Calculated properties

When a silicon vacancy close to the interface between a SiO2 overlayer and 4H-SiC(1-100) (distance to interface 2: 2.1 Å, within 4H-SiC, site coordination: 4 C) is calculated with HISS (remark: one site in one model; a metastable level in HSE06; the defect moves or rebonds away from this site; includes a wider rearrangement of the stack; the same calculation in HSE06 missed its lab check), the transition level above valence band of 4H-SiC (0/-1) is 3.37 eV.
We ran DFT-HSE06 on the C interstitial near the Al2O3/4H-SiC(0001) interface (interface 2, 4H-SiC (000-1) (C face)/amorphous Al2O3, d = 4.4 Å into the Al2O3, in the +2 charge state bonded to 1 Al + 2 O, in the -2 charge state to 3 Al + 1 O) (remark: one site in one model; a metastable level; includes a wider rearrangement of the stack; not converged with the cell's size; this method missed its lab check) and found that its transition level above valence band of 4H-SiC (+2/+1) is 2.06 eV, its transition level below conduction band of 4H-SiC (+2/+1) is 1.08 eV, its transition level above valence band of amorphous Al2O3 (+2/+1) is 4.10 eV, its transition level below conduction band of amorphous Al2O3 (+2/+1) is 1.34 eV, its transition level above valence band of 4H-SiC (+1/0) is 0.95 eV and its transition level below conduction band of 4H-SiC (+1/0) is 2.18 eV.